Simulation summary

strontium calcium nickel silicide (SrCa₅Ni₃Si₉) (Amm2, #38) by SevenNet-l3i5 (machine-learned potential) => ΔH_mix relative to Ca₂NiSi₃ (P6̄2m) and Sr₂NiSi₃ (P6̄2m) 16.40 meV per atom